DFT results

| formula | case | theory | remark | ε(+3/+2) − E_VBM, InP [eV] | ε(+2/+1) − E_VBM, InP [eV] |
|---|---|---|---|---|---|
| P vacancy near the Al2O3/In-terminated InP(001) interface | 1.9 Å into the InP from interface 2, the lower cation-terminated (001) face of InP against Al2O3, at a site bonded to 4 In | DFT (r2SCAN) | one site in one model; a metastable level in HSE06; the defect moves or rebonds away from this site; includes a wider rearrangement of the stack; the same calculation in HSE06 missed its lab check | 0.83 | 0.61 |